With r2SCAN+rVV10, we obtain for cubic Rb3TaTe4 (No. 217) (ε_biax = +2.4% in the (001) plane) an electron band mass of 0.82 m_e.
With PBEsol+D3(BJ), we obtain for monoclinic Pb3Be3S2Se4 (No. 8) (+1.5% axial strain in the [010] direction) an electron band mass of 0.59 m_e.
With rVV10, we obtain for orthorhombic CuNCO (No. 63) an electron band mass of 0.60 m_e.
Calculations on triclinic C20H17N3O3 (No. 1) with LDA (remark: doubtful) yield an electron band mass of 4.59 m_e.
With HSE06, we obtain for wurtzite AlN (P63mc) (+3% shear strain between [1-100] and [11-20]) an electron band mass of 0.30 m_e.
Calculations on tetragonal Ba4CuAuAs2 (No. 123) with HSE06 yield an electron band mass of 0.16 m_e.
Calculations on ScBr2I (C2/m) (+1.2% biaxial strain in the (001) plane) with LDA (remark: doubtful) yield an electron band mass of 1.44 m_e.
Calculations on orthorhombic CCl2F3I (No. 64) (+2.4% [001] uniaxial strain, lateral dimensions fixed) with rev-vdW-DF2 yield an electron band mass of 2.99 m_e.
Calculations on monoclinic C6H12N2S4Sn (No. 15) with TASK yield an electron band mass of 2.75 m_e.
With r²SCAN, we obtain for Ba4AgYO6 (Cmcm) (at 20 GPa) an electron band mass of 0.64 m_e.
With GGA-PBEsol, we obtain for Rb2InGaAs2O (Cm) (at 1 GPa) an electron band mass of 0.15 m_e.
With HSE06, we obtain for monoclinic Al3Ga3S6TeSe2 (No. 8) (+3% biaxial strain parallel to (001), zero out-of-plane strain) an electron band mass of 0.28 m_e.